Computed values

We ran PBEsol on a 4-atom Nb cluster on clean beta-phase Si3N4(0001) (lowest-energy geometry found, no chemical reaction with the support) (remark: the same calculation in r2SCAN+rVV10 missed its lab check; an atom lies within the surface; the program warned about an electronic state; the surface is metastable, as it has a lower form) and found that its cluster binding energy per atom with respect to atoms in vacuum (> 0 if bound) is 7.58 eV. When 4-atom Sn cluster on a free-standing MoS2 monolayer with 1/16 of the top-layer S atoms removed (lowest-energy geometry found, no chemical reaction with the support) is calculated with r²SCAN+rVV10 (remark: this method missed its lab check; the flat form isn't level), the cluster binding energy per atom with respect to atoms in vacuum (> 0 if bound) is 2.96 eV. We ran r²SCAN+rVV10 on a 2-atom Bi cluster on H-terminated Ru(0001), H in fcc sites at full monolayer coverage (lowest-energy geometry found, no chemical reaction with the support) (remark: this method missed its lab check) and found that its cluster binding energy per atom with respect to atoms in vacuum (> 0 if bound) is 2.92 eV. When the m-ZrO2(-111)-supported Co_6 cluster (bare support) (lowest-energy geometry found, no chemical reaction with the support) is calculated with r²SCAN+rVV10 (remark: this method missed its lab check), the cluster binding energy per atom with respect to atoms in vacuum (> 0 if bound) is 3.30 eV, the E_frag (4 + 2 atoms, fragments adsorbed) is 2.05 eV and the E_frag (3 + 3 atoms, fragments adsorbed) is 1.94 eV. We ran rev-vdW-DF2 on a supported Nb_3 cluster on 1L PtSe2 (1T polytype) (lowest-energy geometry found, no chemical reaction with the support) (remark: the same calculation in r2SCAN+rVV10 missed its lab check; rests on an intact structure that is metastable against reacting with the surface; the program warned about an electronic state) and found that its cluster binding energy per atom with respect to atoms in vacuum (> 0 if bound) is 4.97 eV. When the m-HfO2(-111)-supported Nb_3 cluster (bare support) (lowest-energy geometry found, no chemical reaction with the support) is calculated with PBEsol (remark: the same calculation in r2SCAN+rVV10 missed its lab check; the program warned about an electronic state), the cluster binding energy per atom with respect to atoms in vacuum (> 0 if bound) is 5.37 eV. We ran PBEsol on a 6-atom Sb cluster on TiN(111) capped by 1 ML F occupying the N sites of the following layer (lowest-energy geometry found, no chemical reaction with the support) (remark: the same calculation in r2SCAN+rVV10 missed its lab check; an idealized termination) and found that its cluster binding energy per atom with respect to atoms in vacuum (> 0 if bound) is 2.59 eV, its E_frag (4 + 2 atoms, fragments adsorbed) is 1.45 eV and its E_frag (3 + 3 atoms, fragments adsorbed) is 3.20 eV. When an adsorbed cobalt cluster of 4 atoms on clean GaN(10-10) (lowest-energy geometry found, no chemical reaction with the support) is calculated with HSE06+D3(BJ)//r²SCAN+rVV10 (remark: the same calculation in r2SCAN+rVV10 missed its lab check; the flat form isn't level), the cluster binding energy per atom with respect to atoms in vacuum (> 0 if bound) is 2.71 eV and the E_frag (2 + 2 atoms, fragments adsorbed) is 1.23 eV.